Simulation summary

[GGA-PBEsol] Y7CoI12 [R-3], neutral I vacancy (site 1 of 2), 40-atom cell, from the pure elements (remark: doubtful): formation energy = 3.27 eV
[r²SCAN] orthorhombic MnAlSi [No. 62], neutral Si-on-Mn antisite defect, 24-atom cell, μi = μi(pure element): formation energy = 4.51 eV